First-principles data

We ran r²SCAN on the (10-11) surface of Fe2CoNi2 in R-3m (8.5 Å film) (remark: doubtful: the cells may differ in a second way, such as a distortion that only some of them made, so their differences needn't come from the stated change) and found that its electronic DOS in a window of about ±0.2 eV centered on the Fermi energy is 0.729 states/eV per atom. When a (010) film of Sc3RhGaAl2Sn2 (about 12 Å thick ({10-10} on the underlying hexagonal axes), with Zr for the outermost Sc) is calculated with HSE06, the electronic DOS in a window of about ±0.2 eV centered on the Fermi energy is 0.193 states/eV per atom. We ran HSE06 on a (110)-oriented slab of Ir4Rh4Ni (slab thickness of about 11 Å, indexed in the ordered cell, Ir atoms nearest the surface replaced with Zn) and found that its electronic DOS in a window of about ±0.2 eV centered on the Fermi energy is 0.870 states/eV per atom. We ran r²SCAN on a (10-10)-oriented slab of Ca2MgRh3 (slab thickness of about 10 Å, indexed in the ordered cell, Ca atoms nearest the surface replaced with La) and found that its electronic DOS in a window of about ±0.2 eV centered on the Fermi energy is 0.681 states/eV per atom. We ran LDA on the (10-10) surface of Fe6Co5Ni in P-3m1 (10.3 Å film) and found that its electronic DOS in a window of about ±0.2 eV centered on the Fermi energy is 0.941 states/eV per atom, its near-EF spin polarization is -64.65 % and its largest atomic spin magnetic moment is 2.966 μB. When MgGa5(100) in C2/m (thickness t = 9.1 Å) is calculated with r²SCAN (remark: doubtful), the electronic DOS in a window of about ±0.2 eV centered on the Fermi energy is 0.284 states/eV per atom. When AgAl(001) in Fd-3m (thickness t = 4.0 Å) is calculated with PBEsol (remark: doubtful: the k-mesh, or the interpolation on it, may be too coarse), the electronic DOS in a window of about ±0.2 eV centered on the Fermi energy is 0.436 states/eV per atom. We ran LDA on AuSn(100) in Pnma (thickness t = 13.0 Å) (remark: doubtful) and found that its electronic DOS in a window of about ±0.2 eV centered on the Fermi energy is 0.392 states/eV per atom. When the (10-10) surface of TiPd2In in P63/mmc (11.4 Å film) is calculated with BEEF-vdW, the electronic DOS in a window of about ±0.2 eV centered on the Fermi energy is 0.782 states/eV per atom. When the (100) surface of HfNiGe in Pnma (9.7 Å film) is calculated with r²SCAN, the electronic DOS in a window of about ±0.2 eV centered on the Fermi energy is 0.507 states/eV per atom. When Mg4Pt2GaSi(11-20) in P-6m2 (thickness t = 4.3 Å) is calculated with PBEsol (remark: doubtful), the electronic DOS in a window of about ±0.2 eV centered on the Fermi energy is 0.685 states/eV per atom. When a (110)-oriented slab of MnNi3Ga (slab thickness of about 8 Å, indexed in the ordered cell, Ni atoms nearest the surface replaced with Pd) is calculated with HSE06, the electronic DOS in a window of about ±0.2 eV centered on the Fermi energy is 0.283 states/eV per atom, the near-EF spin polarization is -7.07 % and the largest atomic spin magnetic moment is 4.130 μB. When a (100)-oriented slab of V4N3 (≈8 Å thick, V → Nb substitution at the outermost V sites) is calculated with optB88-vdW, the electronic DOS in a window of about ±0.2 eV centered on the Fermi energy is 0.698 states/eV per atom. We ran r²SCAN on Ta2NbP3(10-10) in R32 (thickness t = 4.9 Å) and found that its electronic DOS in a window of about ±0.2 eV centered on the Fermi energy is 0.721 states/eV per atom. When the (001) surface of Rh8Ni in I4/mmm (5.6 Å film) is calculated with HISS, the electronic DOS in a window of about ±0.2 eV centered on the Fermi energy is 0.645 states/eV per atom. We ran r²SCAN on BaPdIn(110) in C2/m (thickness t = 8.8 Å) and found that its electronic DOS in a window of about ±0.2 eV centered on the Fermi energy is 0.609 states/eV per atom. We ran r²SCAN on Zr3CoGe2(100) in Pnma (thickness t = 5.3 Å) and found that its electronic DOS in a window of about ±0.2 eV centered on the Fermi energy is 0.900 states/eV per atom. When the (001) surface of ReTe2 in Pa-3 (6.5 Å film) is calculated with r²SCAN, the electronic DOS in a window of about ±0.2 eV centered on the Fermi energy is 0.554 states/eV per atom. When Ti2As(001) in Pnma (thickness t = 16.3 Å) is calculated with HSE06, the electronic DOS in a window of about ±0.2 eV centered on the Fermi energy is 0.537 states/eV per atom. We ran PBEsol on Cu3Au-type PtCu3(111) (thickness t = 8.5 Å) (remark: doubtful) and found that its electronic DOS in a window of about ±0.2 eV centered on the Fermi energy is 0.389 states/eV per atom. We ran r²SCAN on the (10-10) surface of MgSc3In2 in P-3m1 (12.9 Å film) and found that its electronic DOS in a window of about ±0.2 eV centered on the Fermi energy is 0.887 states/eV per atom. We ran rVV10 on a sheet of PtV2Se6 in C2/m (1 layer) and found that its electronic DOS in a window of about ±0.2 eV centered on the Fermi energy is 0.343 states/eV per atom, its near-EF spin polarization is 44.91 % and its largest atomic spin magnetic moment is 1.158 μB. We ran r²SCAN on SrRh2SiGe(110) in P4/nmm (thickness t = 6.3 Å) and found that its electronic DOS in a window of about ±0.2 eV centered on the Fermi energy is 0.592 states/eV per atom. When HfTaN2 in P-3m1 is calculated with HSE12s, the electronic DOS in a window of about ±0.2 eV centered on the Fermi energy is 0.338 states/eV per atom and the Fermi velocity averaged over the Fermi surface is 5.767 10⁵ m/s. We ran PBEsol on Pt8Ge(100) in I4/mmm (thickness t = 8.3 Å) and found that its electronic DOS in a window of about ±0.2 eV centered on the Fermi energy is 1.374 states/eV per atom. We ran HSE06 on BaSrCuGe in R3m and found that its electronic DOS in a window of about ±0.2 eV centered on the Fermi energy is 0.558 states/eV per atom and its Fermi velocity averaged over the Fermi surface is 3.650 10⁵ m/s. When a (110)-oriented slab of HfPtNiIn (≈9 Å thick, In → Ga substitution at the outermost In sites) is calculated with PBEsol, the electronic DOS in a window of about ±0.2 eV centered on the Fermi energy is 0.686 states/eV per atom. When Mg5ZnGa6(001) in Immm (thickness t = 12.7 Å) is calculated with HISS (remark: doubtful), the electronic DOS in a window of about ±0.2 eV centered on the Fermi energy is 0.288 states/eV per atom. We ran HISS on LaNiGe3 in I4mm and found that its electronic DOS in a window of about ±0.2 eV centered on the Fermi energy is 0.180 states/eV per atom. We ran r²SCAN+SOC on the (110) surface of TiPtCuAl in F-43m (4.3 Å film) and found that its electronic DOS in a window of about ±0.2 eV centered on the Fermi energy is 0.719 states/eV per atom. When ScZrZn2 in Fm-3m is calculated with HSE12s+SOC, the electronic DOS in a window of about ±0.2 eV centered on the Fermi energy is 0.654 states/eV per atom and the Fermi velocity averaged over the Fermi surface is 3.308 10⁵ m/s. When KAgF3(100) in Pnma (thickness t = 6.2 Å) is calculated with AM05, the electronic DOS in a window of about ±0.2 eV centered on the Fermi energy is 0.205 states/eV per atom.